Calculated properties

Formula & Case & Theory & Remark & Calculated minimum direct band gap [eV] \\
\hline
MoTe$_2$ & isolated sheet, parallel-stacked bilayer with Te in the hollow position & LDA & - & 1.154 \\
PbHgTe$_2$ & isolated sheet, two monolayers in the same orientation, tellurium above mercury & HSE06 & doubtful: the k-mesh, or the interpolation on it, may be too coarse & 0.873 \\
LaLuGeI$_2$ & isolated sheet, parallel-stacked bilayer, I on top of I & HSE06 & doubtful: the run may have ended in a false, metastable or unconverged electronic or spin state & 0.492 \\
GaSe & isolated sheet, bilayer, 180° twist, Se above a hollow site & PBEsol+D3(BJ) & - & 1.650 \\
CdF$_2$ & isolated sheet, 2L, θ = 180°, F atop Cd & HSEsol & - & 5.244 \\
BiSbSe$_2$Te & isolated sheet, parallel-stacked bilayer, Se on top of Se & HSEsol & - & 1.308 \\
InGaSSe & sheet, two layers, parallel, S over a hollow & HSE06@PBE & - & 1.984 \\
WS$_2$ & isolated sheet, bilayer, 180° twist, S above a hollow site & LDA & - & 1.994 \\
Bi$_2$Se$_2$Te & isolated sheet & PBE+D3(BJ) & - & 1.325 \\
PtSSe & isolated sheet, two monolayers in the same orientation, selenium above platinum & PBE+D3(BJ) & - & 1.146 \\
MgCl$_2$ & isolated sheet, untwisted bilayer, Cl over a subsurface Cl site of the other layer & LDA & - & 5.607 \\
InTe & isolated sheet, bilayer, 180° twist, Te above a hollow site & r2SCAN & - & 1.419 \\